Computed values

In-Ga-Zn oxide (amorphous, 2:3:1 metal atomic ratio), O atom (neighbours In at 2.05 Å (which has 5 O), In at 2.16 Å (5 O), In at 2.17 Å (6 O)), pristine, quenched model 8, 1 eV broadening, energies calibrated against the measured ZnO peak by LAK with a full core hole on r2SCAN geometries (remark: not checked against measurements; a learned potential made the glass) -> O K-edge absorption intensity at the top of peak 1 of 3 (as a cross section) 0.98 Mb, O K-edge absorption cross section at the 2nd of 3 peaks 0.80 Mb, O K-edge absorption cross section at the 3rd of 3 peaks 0.83 Mb
gold diffusion along the Σ11 (113)[11̄0] symmetric tilt grain boundary in face-centered cubic iridium by RPBE (remark: the same calculation in r2SCAN missed its lab check) -> segregation energy relative to the most stable site in bulk Ir (negative = favourable) -0.42 eV
hafnium(IV) oxide (No. 29), Ti_Hf, charge -1, spin 1/2, about C1 symmetry, nucleus: Ti with 7 O at 2.03 to 2.39 Å, part of the defect and with the most spin by r2SCAN on HSE06 geometries (remark: not checked against measurements; the electron may be partly the host's own) -> nuclear quadrupole coupling constant CQ of ⁴⁷Ti 54.3 MHz
Si(110) covered with hydrogen except at the reacting site, band of the antisymmetric Ge-H stretch of GeH3 bonded to Ge (2 modes per cell) at the reacting site after the step Ge2H6(g) → Ge2H5* + H* (at two bonded surface atoms (bare Si and bare Si)), 1.3 nm² surface cell by DFT-PBEsol (remark: the product may have lower forms) -> ⟨d⟩ of the stretching bonds 1.535 Å
gallium monoarsenide (No. 216), Ti_Ga substitutional defect at a 90° Shockley partial with Ga core, Burgers vector 1/6⟨112⟩, line along ⟨110⟩, glide plane (111), core structure: glide set, with the double-period reconstruction, one defect per 16.0 Å of line by DFT-r2SCAN -> nearest-neighbor distance of Ti in bulk, q = 0 2.51 Å, Löwdin partial charge of Ti in the bulk for the 0 charge state 0.92 e, Hirshfeld moment on the Ti atom in the bulk crystal (q = 0) 0.88 μB, bulk defect relaxation volume (q = 0) 5.9 Å^3
α-cristobalite SiO2(101) with 4.9 single silanols per nm², reaction Al-O-H* + SiMe3(NMe2) → Al-O-SiMe3* + HNMe2 (next cycle's ligand exchange; following O-H* + AlMe3 → O-AlMe2* + CH4 and then O-AlMe2* + H2O → O-AlMe(OH)* + CH4 and then O-AlMe(OH)* + H2O → O-Al(OH)2* + CH4; the grafted Al is bonded to one O and one OH of the surface), 1.63 nm² cell by HSE06-D3(BJ)//r2SCAN+rVV10 (remark: r2SCAN+rVV10 missed its lab check on barriers; a higher saddle may lie on the way; the barrier may be largely the molecule's release from another site; the saddle covers only a later part of the step; the saddle covers only part of the step; the starting surface has a lower form) -> activation barrier for the reverse reaction, starting from the adsorbed products 1.13 eV
CH₃CH₂OH on Ru(0001) with 5.9 preadsorbed CH₃ per nm², supercell area of 1.02 nm² by optB88-vdW//rev-vdW-DF2 (remark: the same calculation in rev-vdW-DF2 missed its lab check on clean surfaces) -> adsorbate binding energy (negative = attractive) -0.69 eV
the reaction (CH3)3CNH2* → CH3C(CH2)(CH3)NH2* + H* on Mo(110) precovered with 5.3 I per nm², 1.12 nm² cell by harmonic transition-state theory on r2SCAN+rVV10//rev-vdW-DF2 (remark: the same calculation in rev-vdW-DF2 missed its lab check on clean surfaces' barriers; any barrier to entering the layer is left out; may be too fast, as any rise to the separated fragments isn't counted) -> log10(reaction probability per collision from the gas) at 300 °C, site blocking by the layer ignored -5.4
wurtzite aluminium nitride (No. 186), nearest-neighbor Be_Al–Zn_Al pair, charge +1, spin 3/2, about Cs symmetry, nucleus: Al with 4 N at 1.87 to 1.92 Å, 3.79 Å from the atom with the most spin, mean of 2 alike by DFT-HSE06 (remark: a lower, rearranged state exists; a state with opposed spins is lower; the ground state is unsure) -> ²⁷Al quadrupolar coupling constant 4.11 MHz, electric field gradient asymmetry parameter 0.58, integrated spin magnetization in the atom's Voronoi volume -0.003 electrons, Ns↑ − Ns↓ in the atom's PAW sphere -0.003 electrons, spin-up minus spin-down p occupation in the atom's PAW sphere -0.004 electrons, d-orbital spin population in the atom's PAW sphere 0.003 electrons
pseudomorphic Ag on bare cubic TaN(100) by RPBE (remark: the same calculation in r2SCAN+rVV10 missed its lab check on wetting; depends on the slab's thickness, as the crystal is unstable; includes a change of the substrate itself; a soft, vacancy-free slab, unlike the real crystal) -> ΔE per atom for adding monolayer 1 from unstrained bulk metal (< 0 for wetting) 0.32 eV, surface energy change Δγ at 1 ML, with the film metal referenced to its bulk 0.53 J m-2, average energy per atom to desorb the whole first monolayer as free atoms 1.70 eV
hydroxylated α-Al₂O₃(0001) slab bearing 15.3 bridge-bonded OH per nm², etch step *Al + *OH + HF(g) + H2O(g) → *Al-F + H2O(g) + H2O(g) (HF turning OH into H2O, with H2O as the proton's relay), 1.37 nm² supercell by HSE06-D3(BJ)//r2SCAN+rVV10 (remark: not checked against measurements; a better way to the gas may need less; a surface atom is also pulled from its site) -> total desorption energy of both gaseous products 1.84 eV
W at the coincidence interface between Rh(111) and bcc Ta(110), Γ = 1/0.75 atoms/nm², 6:5 interface supercell, twisted by 19.5°, Ta lattice strained -0.4% and -2.4% by RPBE (remark: not checked against measurements; an idealized interface, with no sites tried inside the Ta) -> lowest segregation energy, referenced to a substitutional site in bulk Rh (negative values favour segregation) 0.11 eV
fluorine diffusion along the Σ11 (113)[11̄0] symmetric tilt grain boundary in face-centered cubic rhodium by DFT-PBEsol (remark: the same calculation in r2SCAN missed its lab check) -> F_Rh–V_Rh pair migration barrier along [11̄0] 1.46 eV, F_Rh–V_Rh pair migration barrier along [332̄] 2.02 eV, interstitial F migration energy along [11̄0] 0.27 eV, interstitial F migration energy along [332̄] 0.94 eV
ZrO₂:(Si,Ce) in the polar Pca2₁ phase, on 3.12% and 3.12% of cation sites respectively, 0 GPa, one Zr₃₀SiCeO₆₄ quasirandom supercell, spatially uniform +P to −P switching, tetragonal pathway by HSE06 on r2SCAN+rVV10 geometries (remark: not checked against measurements; the path passes a structure below both polar states; probably an upper bound) -> switching barrier Eb 4.7 meV per formula unit
amorphous In₂O₃, O atom (bonded to 3 In at 2.00 to 2.22 Å), quenched structure 7, no defects by HSE06 on r2SCAN geometries (remark: such values missed their lab check; a learned potential made the glass; the sign means little, as η is near 1) -> C_Q (e²qQ/h) of ¹⁷O 5.38 MHz
w-AlN with 6.25% Zr and 2.08% compensating vacancies on the cation sublattice, (0001) thin film, -3% epitaxial strain, one Al₄₄Zr₃N₄₈ SQS supercell, lowest unconstrained path found for ferroelectric switching of 48 f.u. by HSE06 on r2SCAN+rVV10 geometries (remark: not checked against measurements) -> switching barrier Eb 67.5 meV per formula unit
interstitially incorporated Zn in amorphous SrTiO₃, charge state q = +2, arithmetic mean over cells by DFT-r2SCAN (remark: not checked against measurements; a learned potential made the glass) -> barrier for 10 Å migration out of its deepest site 1.81 eV
(2×1) Si₀.₅Ge₀.₅(100) with one chlorine atom chemisorbed on each atom of the surface dimers, etch step (*Si)SiCl3 + *Ge-Cl → *Si-*Ge + SiCl4(g), where the two that stay were already bonded before the step (SiCl4 leaving, with a neighbour's Cl; once the site has reacted with 2 Cl2), 1.22 nm² cell, at the silicon atom that initially has bonds of 2.05, 2.05 and 2.06 Å to chlorine and 2.46 Å to silicon and loses the 2.46 Å bond by rev-vdW-DF2//r2SCAN+rVV10 (remark: r2SCAN+rVV10 missed its lab check on desorption; includes a rearrangement after desorption; includes the strain of a crowded layer; may include the relief of strain in an etched pit; one random arrangement of the alloy) -> energy required to desorb the volatile reaction product -0.31 eV
zircon-type ZrSiO₄, nearest-neighbor N_O–N_O pair, charge +1, spin 1/2, about C1 symmetry, nucleus: Si with 3 O at 1.60 to 1.61 Å and 1 N at 1.78 Å, 1.78 Å from the atom with the most spin by PBEsol on HSE06 geometries (remark: a lower, rearranged state exists; the isotropic part lacks core polarization) -> isotropic ²⁹Si hyperfine parameter A_iso 16.4 MHz, axial spin-dipolar term b of the ²⁹Si A-tensor (A∥ = a_iso + 2b) -0.72 MHz
a free-standing (011) film of 6 cation layers cut from polar orthorhombic (Pca21) ZrO2, polar axis c, with 1 × (OH⁻ added on the positive face and H⁺ added on the negative face) per 38 Å² cell by HSE06 on r2SCAN+rVV10 geometries (remark: not checked against measurements; the bare film is only metastable) -> E(products) − E(reactants) per pair of charges put on the faces when the bare slab takes up H₂O -2.815 eV
wurtzite GaN with Ca on 16.7% of the cation sites and Si on 16.7% of the cation sites, (0001) film at 0% biaxial strain, one quasi-random Ga32Ca8Si8N48 cell by HSE06 on r2SCAN+rVV10 geometries (remark: this method missed its lab check) -> calculated band-gap energy (counting any defect levels) 2.65 eV
Pbcn Hf₀.₅Zr₀.₅O₂ (100) slab in vacuum (6 cation layers), Miller indices referred to a 4.9 × 5.7 × 5.2 Å cell, alternating Hf and Zr planes, 1 O replaced by NH per 30 Å² cell on each surface by r2SCAN+rVV10 (remark: the same calculation in HSE06 missed its lab check; it may have no barrier to the lower form; sensitive to the arrangement of H; only metastable; the k-mesh can miss a band edge) -> IE from the bulk valence band edge (two-face mean) 6.80 eV
zinc-blende gallium(III) antimonide, Nb_Ga by r2SCAN+rVV10 -> dNN(Nb–Sb) at q = 0 2.73 Å, magnitude of the Nb displacement from its lattice site for defect charge 0 0.13 Å
F out-diffusion at the Ni/Si-terminated NiSi(111) surface, in the b < a < c setting, the most weakly bound of 4 F adatoms per cell (5.2 nm⁻²), from its most stable site up to 2.15 Å beneath the surface to its most stable site on the surface, the others remaining adsorbed by RPBE + harmonic transition-state theory on rescaled rev-vdW-DF2 geometries and vibrations (remark: not checked against measurements; metastable, as a structure with another adatom moved lies lower; a whole plane shifted sideways, so it may depend on the slab's size; the saddle leads to a state with another adatom moved) -> rate constant at 200 °C expressed as log₁₀(k/s⁻¹) 10.7, rate constant at 300 °C expressed as log₁₀(k/s⁻¹) 11.1, rate constant at 400 °C expressed as log₁₀(k/s⁻¹) 11.4
cleavage of the Si–Si bond in the Si cluster model Si(SiH₃)(OH)₂-SiH₃ by aqueous HF₂⁻, 6 extra explicit H2O, [etchant] = 1 M, associative pathway by PBE0-D3(BJ)/SMD//B3LYP-D4 (remark: this method missed its lab check) -> free energy of activation ΔG_act (25 °C, max. rise from reactants or any prior minimum) 56.5 kJ mol⁻¹, decadic logarithm of the Eyring–Polanyi rate per bond in s⁻¹ at 25 °C with etchant at 1 mol dm⁻³ 2.9
In-Ga-Zn oxide (amorphous, 1:4:1 metal atomic ratio), Ga atom (bonded to 4 O; 2.97 Å from the defect) at interstitial H (charge -1; as H on metal; nearest metals Ga at 1.6 Å, Zn at 2.4 Å, Ga at 2.8 Å, Zn at 2.9 Å and Ga at 3.0 Å) by HSE06 on r2SCAN geometries (remark: such values missed their lab check; a learned potential made the glass; usually not the lowest form at this charge; the sign means little, as η is near 1) -> gallium-71 quadrupolar coupling C_Q 13.4 MHz
bare Cu(111) surface, N atom (in H3N2; bonded to 2 H and N, and to Cu of the surface) of the adsorbed product of the step N2H4 → NHNH2* + H* (N2H4 dissociates at a bond to H), adsorbed at a surface density of 1.14 × 10¹⁴ per cm² by PBEsol ΔSCF on r2SCAN+rVV10 geometries (remark: the product may have lower forms) -> N 1s core-level binding energy relative to EF (calibrated against one experimental peak) 400.26 eV
wurtzite gallium mononitride (No. 186), nearest-neighbor O_N–Fᵢ pair, charge 0, Cs symmetry, atom: the defect's O, with 3 Ga and 1 F as neighbours by DFT-r2SCAN -> highest local vibrational mode (LVM) frequency with only this atom allowed to move 667 1/cm, single-atom vibrational frequency along the axis of intermediate stiffness with all other atoms frozen 432 1/cm, Einstein wavenumber along the softest principal axis (all other atoms fixed) 304 1/cm
interstitial O near the interface of amorphous HfO2 on amorphous SiO2, 4.0 Å into the amorphous SiO2 from interface 1, bonded to 2 O at charge +2, bonded to 3 Hf at charge -2 by TASK (remark: one site in one model; one charge is only metastable; its depth differs with its charge; the same calculation in HSE06 missed its lab check) -> (+2/+1) charge transition level above the a-HfO₂ VBM -0.04 eV
amorphous GaZnO_x (Ga/Zn = 1/2), O atom (bonded to 2 Ga and 1 Zn; 3.79 Å from the defect) at interstitial H (charge +1; as a hydroxyl; nearest metals Zn at 2.3 Å, Zn at 2.4 Å, Ga at 2.6 Å, Zn at 2.7 Å and Zn at 3.1 Å) by LAK on r2SCAN geometries (remark: such values missed their lab check; a learned potential made the glass; includes a lasting rearrangement of the glass) -> C_Q (e²qQ/h) of ¹⁷O 3.54 MHz
Cl-doped 2H-MoS₂ (P63/mmc) with 2.08% of S sites substituted (7.7×10²⁰ cm⁻³), bulk, supercell with neutral dopants, fixed undoped r2SCAN+rVV10 lattice, Wyckoff site symmetry m, spin-orbit coupling omitted by TASK on r2SCAN+rVV10 geometries (remark: not checked against measurements; another form is close in energy, and other methods may prefer it; other states lie between the host-like edges; the band edge that is followed isn't the host's outermost in this method) -> calculated change in the gap between the host-like VBM and CBM on doping 0.002 eV
Ti2AlN (P63/mmc), Cl migration by the interstitial mechanism, in the fastest direction, within the (001) plane, under 1 bar each of HCl and H2, as if the solution stayed dilute and no compound formed by r2SCAN+rVV10 + harmonic transition-state theory on rescaled r2SCAN geometries and vibrations (remark: not checked against measurements; one saddle of the network is mostly a move of host atoms, with an assumed prefactor) -> common logarithm of the permeability coefficient in atoms per metre per second at 100 °C -40.3, common logarithm of the permeability coefficient in atoms per metre per second at 400 °C -14.8, common logarithm of the permeability coefficient in atoms per metre per second at 800 °C -2.9